Relaxed structures from a DFT study of the reaction Mo(PhEt)2* → Mo(PhEt)* + PhEt* on Mo(110) precovered with 9.1 NH per nm²

They can include metastable forms and reference structures, such as a clean host or a free molecule. Learned potentials proposed many of the starting structures, and made any amorphous part.

A slab (H16Mo100N16), relaxed in rev-vdW-DF2 with the first 50 atoms held:
132
Lattice="13.6343 0 0 -4.5448 12.8545 0 0 0 27.5" pbc="T T F"
Mo 0 0 6
Mo 2.727 0 6
Mo 5.454 0 6
Mo 8.181 0 6
Mo 10.907 0 6
Mo -0.909 2.571 6
Mo 1.818 2.571 6
Mo 4.545 2.571 6
Mo 7.272 2.571 6
Mo 9.998 2.571 6
Mo -1.818 5.142 6
Mo 0.909 5.142 6
Mo 3.636 5.142 6
Mo 6.363 5.142 6
Mo 9.089 5.142 6
Mo -2.727 7.713 6
Mo 0 7.713 6
Mo 2.727 7.713 6
Mo 5.454 7.713 6
Mo 8.181 7.713 6
Mo -3.636 10.284 6
Mo -0.909 10.284 6
Mo 1.818 10.284 6
Mo 4.545 10.284 6
Mo 7.272 10.284 6
Mo 0.909 1.286 8.226
Mo 3.636 1.286 8.226
Mo 6.363 1.286 8.226
Mo 9.089 1.286 8.226
Mo 11.816 1.286 8.226
Mo 0 3.856 8.226
Mo 2.727 3.856 8.226
Mo 5.454 3.856 8.226
Mo 8.181 3.856 8.226
Mo 10.907 3.856 8.226
Mo -0.909 6.427 8.226
Mo 1.818 6.427 8.226
Mo 4.545 6.427 8.226
Mo 7.272 6.427 8.226
Mo 9.999 6.427 8.226
Mo -1.818 8.998 8.226
Mo 0.909 8.998 8.226
Mo 3.636 8.998 8.226
Mo 6.363 8.998 8.226
Mo 9.089 8.998 8.226
Mo -2.727 11.569 8.226
Mo 0 11.569 8.226
Mo 2.727 11.569 8.226
Mo 5.454 11.569 8.226
Mo 8.181 11.569 8.226
Mo -1.774 5.149 10.435
Mo 0.934 5.15 10.416
Mo 9.144 5.14 10.417
Mo 3.654 5.163 10.433
Mo 6.409 5.162 10.443
Mo 10.871 7.69 10.406
Mo 9.904 10.259 10.445
Mo 5.457 0.005 10.454
Mo 10.911 -0.001 10.466
Mo 13.627 0.001 10.456
Mo -0.829 2.596 10.473
Mo 1.896 2.603 10.462
Mo 4.628 2.605 10.457
Mo 7.358 2.596 10.457
Mo 10.082 2.59 10.466
Mo -0.042 7.697 10.453
Mo 2.685 7.693 10.478
Mo 5.415 7.709 10.483
Mo 8.148 7.717 10.47
Mo -0.997 10.255 10.455
Mo 1.728 10.262 10.472
Mo 4.458 10.263 10.466
Mo 7.171 10.278 10.46
Mo -1.824 12.844 10.467
Mo 3.635 12.852 10.462
Mo -0.905 6.448 12.549
Mo 7.401 6.37 12.608
Mo 10.012 6.418 12.555
Mo 1.799 6.478 12.64
Mo 9.095 8.962 12.635
Mo 1.296 1.346 12.686
Mo 4.031 1.34 12.692
Mo 6.757 1.312 12.693
Mo 9.484 1.293 12.706
Mo 12.204 1.293 12.696
Mo 5.484 3.84 12.71
Mo 8.219 3.834 12.729
Mo 10.94 3.836 12.726
Mo 0.033 3.888 12.728
Mo 2.766 3.875 12.71
Mo 4.615 6.442 12.671
Mo -1.948 9.025 12.67
Mo 0.738 9.061 12.748
Mo 2.311 11.536 12.7
Mo 5.056 11.495 12.705
Mo 7.807 11.481 12.707
Mo -3.124 11.594 12.652
Mo -0.423 11.564 12.693
Mo 3.502 9.02 12.775
Mo 6.303 8.971 12.779
N 2.709 0.032 13.738
N -4.539 12.85 13.736
N 5.433 0.022 13.76
N 3.624 12.843 13.756
N 6.365 12.82 13.758
N 6.106 7.192 13.937
N 3.215 7.259 13.934
N 9.572 2.943 14.001
N 1.389 2.982 13.972
N 4.101 2.975 13.995
N 6.835 2.962 13.994
N 12.303 2.958 13.984
N 7.808 9.822 13.998
N -0.682 9.945 14.012
N 2.135 9.925 14.018
N 4.941 9.883 14.032
H 2.683 0.015 14.769
H 5.427 0.023 14.791
H -4.504 12.85 14.767
H 3.614 12.841 14.787
H 6.368 12.819 14.789
H 1.459 2.933 14.995
H 6.867 2.936 15.02
H 9.626 2.933 15.026
H 12.358 2.941 15.009
H 4.137 2.966 15.021
H 6.07 7.192 14.962
H 3.166 7.286 14.959
H 7.827 9.771 15.024
H -0.713 9.935 15.038
H 2.065 9.923 15.043
H 4.902 9.87 15.059
